First-principles data

With r2SCAN, we obtain for Ce2CmN3 (Immm) an average Bader charge of Ce of 1.79 e, a mean net atomic charge of curium from Bader analysis of 1.69 e and an average Bader charge of N of -1.76 e.